DFT results

formula & space group & system & method & remark & result \\
\hline
4H-SiC & P63mc & S on C's site next to Si on C's site, 4H polytype, charge 0, C1 symmetry, local vibrational mode: the highest of 3, in a phonon gap & r²SCAN & its lab check passed, but had no case like this & change in harmonic wavenumber when the defect's silicon-28 atom is replaced by silicon-30 -11.1 cm-1 \\
gallium nitride & - & ($\mathrm{Ge_{Ga}}$ + $\mathrm{N_{i}}$) complex, charge +1, C1 but nearly Cs symmetry, local vibrational mode: the 3rd highest of 4, mostly of atoms other than the defect's N & r²SCAN & may lie within the host's longitudinal optical band & harmonic wavenumber shift Δν for ¹⁵N-for-¹⁴N substitution at the defect's nitrogen atom -1.7 cm-1; harmonic isotopic shift on substituting ¹⁵N for ¹⁴N at a site 1.34 Å from the defect's N -19.3 cm-1 \\